r2SCAN gives Mg at the [1-10] Σ19 (331) symmetric tilt GB in fcc Cu (solute coverage 0.9 atoms/nm²) (remark: this method missed its lab check) a segregation energy at the most stable site, relative to the most stable site in bulk Cu (negative = bound) of -0.35 eV.

r2SCAN predicts that Cl diffusion along the coincidence interface of Cu(001) with TiN(001) (commensurate 13:9 interface supercell, rotated 33.7°, TiN strained 1.5%/1.5%) (remark: this method missed its lab check; an idealized interface) has a segregation energy referenced to the solute's lowest-energy site in bulk Cu (negative values favor segregation) of -1.94 eV.